Calculated properties

Compound  Theory  Remark  Pressure [GPa]
B$_{38}$N$_{38}$H$_{24}$ glass (ρ = 3.210 g/cm³)  r2SCAN+rVV10  a learned potential made the glass; the glass is under strong stress  47.7
Si$_{66}$C$_{34}$ glass (ρ = 2.531 g/cm³)  r2SCAN+rVV10  a learned potential made the glass  -5.8
Si$_{40}$N$_{50}$H$_{10}$ glass (ρ = 2.869 g/cm³)  r2SCAN+rVV10  a learned potential made the glass  -2.9
Si$_{77}$B$_{18}$C$_5$ glass (ρ = 2.479 g/cm³)  r2SCAN+rVV10  a learned potential made the glass  1.1
amorphous Si79N11H10 at 2.283 g/cm³  r2SCAN+rVV10  a learned potential made the glass  0.1
amorphous C95Si5 at 3.284 g/cm³  r2SCAN+rVV10  a learned potential made the glass  7.4
C$_{70}$H$_{30}$ glass (ρ = 2.146 g/cm³)  r2SCAN+rVV10  a learned potential made the glass  8.2
Si$_{63}$N$_{37}$ glass (ρ = 2.482 g/cm³)  r2SCAN+rVV10  a learned potential made the glass  -3.9